DFT results

## bare NiAl(110) vs. amorphous SiO2 (4.1 OH nm⁻²), initial uptake of Mo(CO)6 with no inhibitor, precursor pressure of 10 Pa
transition-state theory on rev-vdW-DF2//r²SCAN+rVV10 (no better than guessing on published processes) results
remark: this method missed its lab check on sticking probabilities; first steps on ideal surfaces, not a film's selectivity; one patch of a glass that a learned potential made; the limits are for a further step that takes 1 s or no time; the slab has a lower form; this approach missed its lab check on selectivity
lower limit of log10 of the uptake rate on NiAl(110) over that on SiO2 (250 °C): 6.1
lower limit of log10 of the uptake rate on NiAl(110) over that on SiO2 (350 °C): 3.0
upper limit of log10 of the uptake rate on NiAl(110) over that on SiO2 (250 °C): 7.9
upper limit of log10 of the uptake rate on NiAl(110) over that on SiO2 (350 °C): 6.3